SCAN gives MgPbCdSnTe4 (space group P2/m) an energy of mixing from Pb2CdSnTe4 and Mg2CdSnTe4 in the P2/m structure of 8.121 meV/atom.